With r2SCAN+SOC, we obtain for SrPd5 in #191 (remark: not checked against measurements) a Fermi surface area (both spin channels included) of 29.0 Å⁻², a ⟨v_F⟩ of 4.44 ×10⁵ m/s and a N(E_F) of 0.878 states/(eV atom).

Calculations on an O atom (bonded to 4 In; 2.95 Å from the defect) at an O vacancy (charge +2; the missing O was bonded to 2 In and 1 Ga; nearest metals In at 2.5 Å, In at 2.6 Å, Ga at 2.9 Å, Ga at 3.1 Å and In at 3.5 Å) in amorphous In-Ga oxide (In:Ga = 3:1) with r2SCAN (remark: not checked against measurements; a learned potential made the glass; without the cell's charged background, about 0.2 eV higher per unit of positive charge; with the core hole its sign may differ) yield an O 1s binding energy shift in the initial-state approximation, relative to the O mean in the pristine film of 0.69 eV and an O 1s binding energy shift without final-state effects, relative to the same atom in the absence of the defect of 0.17 eV.

Calculations on the reaction Hf(OtBu)4 → Hf(OtBu)3* + OtBu* (with further changes of bonds; Hf(OtBu)4 = tetrakis(tert-butoxo)hafnium) on Cu2O(100) with 5.6×10¹⁴ cm⁻² bridging OH (copper native oxide model) (in-plane cell area 1.43 nm², pressure of the gas 10 Pa) with transition-state theory on optB88-vdW//r2SCAN+rVV10 (remark: r2SCAN+rVV10 missed its lab check on sticking probabilities; crowded by its periodic images; includes a rearrangement of the surface; with estimated vibrations) yield a log10 of the rate constant from the adsorbed state in s⁻¹ at 250 °C of 6.6.

Calculations on a Ga atom (bonded to 4 O; 3.43 Å from the defect) at an O vacancy (charge 0; the missing O was bonded to 1 In, 1 Ga and 2 Zn; nearest metals Ga at 1.7 Å, Zn at 1.8 Å, Zn at 2.3 Å, In at 2.4 Å and Zn at 3.2 Å) in amorphous InGaZnO4 with r2SCAN (remark: not checked against measurements; a learned potential made the glass; with the core hole its sign may differ) yield a Ga 1s binding energy shift in the initial-state approximation, relative to the Ga mean in the pristine film of -0.12 eV and a Ga 1s binding energy shift without final-state effects, relative to the same atom in the absence of the defect of -0.14 eV.